Computed values

CrClBr2 (C2/m); HLE17; net magnetization 0.75 μ_B/atom
Ni4Co3In3 (P2/m); r2SCAN meta-GGA; net magnetization 0.69 μ_B/atom
RbCrSe2 (P-3m1), (11-20) surface, 7.6 Å film; r2SCAN meta-GGA; net magnetization 0.75 μ_B/atom
Mn2AlO6, (10-10)-oriented film, about 8 Å thick (on the ordered crystal's own axes), with Cr for the outermost Mn; r2SCAN meta-GGA (remark: doubtful); net magnetization 0.22 μ_B/atom
Ni4ZnO5 (C2/m), (100)-oriented surface, 12.8 Å film; DFT (PBEsol) (remark: not the ground state; doubtful); net magnetization 0.12 μ_B/atom
Mg2Co3CuO6 (Pm); DFT (PBEsol) (remark: not the ground state); net magnetization 0.69 μ_B/atom
UFe4Sn2 (P42/mnm), (100) surface, 10.6 Å film; DFT (PBEsol) (remark: doubtful); net magnetization 0.59 μ_B/atom
Ti2MnFe (Fm-3m), (110)-oriented surface, 8.3 Å film; r2SCAN meta-GGA (remark: doubtful); net magnetization 0.59 μ_B/atom
CaIrO3, (001)-oriented film, about 10 Å thick, with Se for the outermost O; HSE06 hybrid DFT; net magnetization 0.10 μ_B/atom
Gd2CCl (R-3m), (11-20) surface, 5.5 Å film; DFT (PBEsol); net magnetization 3.75 μ_B/atom
USiSe (I4/mmm), (100)-oriented surface, 7.7 Å film; DFT (PBEsol); net magnetization 0.61 μ_B/atom
CoNi5 (Cmmm), (010)-oriented surface, 10.4 Å film; DFT (PBEsol); net magnetization 0.86 μ_B/atom